According to PBEsol, SnSi5C6 (P-4m2) has a shear modulus (Hill average) of 159.1 GPa, a Young's modulus (Hill average) of 379.1 GPa, an elastic constant C11 of 456.3 GPa, an elastic constant C12 of 29.35 GPa and an elastic constant C13 of 131.6 GPa.
According to r²SCAN, LaSF (lanthanum fluorosulfide) (P-6m2) has a shear modulus (Hill average) of 42.68 GPa, a Young's modulus (Hill average) of 111.2 GPa, an elastic constant C11 of 187.1 GPa, an elastic constant C12 of 109.4 GPa and an elastic constant C13 of 31.26 GPa.
According to SevenNet-0 (machine-learned potential), AlW$_{2}$ (P-3m1) has a shear modulus (Hill average) of 42.17 GPa, a Young's modulus (Hill average) of 120.1 GPa, an elastic constant C11 of 346.2 GPa, an elastic constant C12 of 229.2 GPa, an elastic constant C13 of 213.7 GPa and an elastic constant C33 of 349.9 GPa.
At the PET-OMAD-S (machine-learned potential) level, InCu$_{2}$BS$_{4}$ (I-4) shows a shear modulus (Hill average) of 34.78 GPa, a Young's modulus (Hill average) of 92.72 GPa, a highest zone-centre vibration of the computed cell of 589.3 cm⁻¹, an energy of mixing from CuInS2 and CuBS2 in the I-42d structure of 26.79 meV/atom, a Poisson's ratio (Hill average) of 0.333 and a longitudinal speed of sound in a polycrystal of 5.476 km/s.
At the SevenNet-l3i5 (machine-learned potential) level, SnPbSc$_{2}$O$_{6}$ (R3) shows a shear modulus (Hill average) of 54.19 GPa, a Young's modulus (Hill average) of 143.3 GPa, an elastic constant C11 of 232.6 GPa, an elastic constant C12 of 117.3 GPa, an elastic constant C13 of 85.87 GPa and an elastic constant C33 of 181.6 GPa.
According to PBEsol, KAuI$_{2}$ (potassium diiodoaurate) (P6$_{3}$/mmc) has a shear modulus (Hill average) of 1.11 GPa, a Young's modulus (Hill average) of 3.18 GPa, an elastic constant C11 of 7.71 GPa, an elastic constant C12 of 5.30 GPa and an elastic constant C13 of 7.66 GPa.
According to PBEsol, Mg$_{2}$SnK$_{2}$Te$_{4}$ (C2/m) has a shear modulus (Hill average) of 11.21 GPa, a Young's modulus (Hill average) of 28.47 GPa, a Poisson's ratio (Hill average) of 0.270, a longitudinal speed of sound in a polycrystal of 2.931 km/s and a transverse speed of sound in a polycrystal of 1.645 km/s.
At the PET-OMat-S (machine-learned potential) level, Sc4Rh4TeS3 (P-43m) shows a shear modulus (Hill average) of 34.45 GPa, a Young's modulus (Hill average) of 94.14 GPa, a highest zone-centre vibration of the computed cell of 287.2 cm⁻¹, an energy of mixing from ScRhTe and ScRhS in the F-43m structure of 33.22 meV/atom, a Poisson's ratio (Hill average) of 0.366 and a longitudinal speed of sound in a polycrystal of 5.162 km/s.